First-principles data

- Nb<sub>14</sub>RuV in P4/mmm: r2SCAN main component V<sub>zz</sub> of the EFG tensor at V 0.19 ×10²¹ V/m², EFG asymmetry parameter η at the V site 0.00, absolute value of eQV_zz/h at the vanadium nucleus 0.244 MHz, highest ν<sub>NQR</sub>(V) 0.052 MHz, main component V<sub>zz</sub> of the EFG tensor at Ru 1.82 ×10²¹ V/m², EFG asymmetry parameter η at the Ru site 0.00
- zircon-type O<sub>4</sub>PSc: r2SCAN main component V<sub>zz</sub> of the EFG tensor at Sc 0.23 ×10²¹ V/m², EFG asymmetry parameter η at the Sc site 0.00, absolute value of eQV_zz/h at the scandium nucleus 1.21 MHz, highest ν<sub>NQR</sub>(Sc) 0.260 MHz, main component V<sub>zz</sub> of the EFG tensor at P -0.84 ×10²¹ V/m², EFG asymmetry parameter η at the P site 0.00
- GeNaO<sub>3</sub>Rb in Pna2<sub>1</sub>: r2SCAN main component V<sub>zz</sub> of the EFG tensor at Rb -3.23 ×10²¹ V/m², EFG asymmetry parameter η at the Rb site 0.90, absolute value of eQV_zz/h at the rubidium nucleus 10.4 MHz, highest ν<sub>NQR</sub>(Rb) 5.87 MHz, main component V<sub>zz</sub> of the EFG tensor at Na 0.31 ×10²¹ V/m², EFG asymmetry parameter η at the Na site 0.80
- W2RhPt in Pmm2: r2SCAN main component V<sub>zz</sub> of the EFG tensor at Rh 2.22 ×10²¹ V/m², EFG asymmetry parameter η at the Rh site 0.51
- Na4UO5 in I4/m: r2SCAN main component V<sub>zz</sub> of the EFG tensor at Na 1.31 ×10²¹ V/m², EFG asymmetry parameter η at the Na site 0.13, absolute value of eQV_zz/h at the sodium nucleus 3.30 MHz, highest ν<sub>NQR</sub>(Na) 1.66 MHz, main component V<sub>zz</sub> of the EFG tensor at U 4.79 ×10²¹ V/m², EFG asymmetry parameter η at the U site 0.00
- AuSc<sub>2</sub>Zn in P4/mmm: r2SCAN main component V<sub>zz</sub> of the EFG tensor at Sc 0.14 ×10²¹ V/m², EFG asymmetry parameter η at the Sc site 0.00, absolute value of eQV_zz/h at the scandium nucleus 0.748 MHz, highest ν<sub>NQR</sub>(Sc) 0.160 MHz, main component V<sub>zz</sub> of the EFG tensor at Zn 2.53 ×10²¹ V/m², EFG asymmetry parameter η at the Zn site 0.00
- AuCl<sub>8</sub>Te in P-1: r²SCAN+rVV10 main component V<sub>zz</sub> of the EFG tensor at Te -22.9 ×10²¹ V/m², EFG asymmetry parameter η at the Te site 0.09
- AsCaHO<sub>4</sub> in P2/c: r2SCAN main component V<sub>zz</sub> of the EFG tensor at Ca -2.09 ×10²¹ V/m², EFG asymmetry parameter η at the Ca site 0.30, absolute value of eQV_zz/h at the calcium nucleus 2.07 MHz, highest ν<sub>NQR</sub>(Ca) 0.439 MHz, main component V<sub>zz</sub> of the EFG tensor at H -0.41 ×10²¹ V/m², EFG asymmetry parameter η at the H site 0.93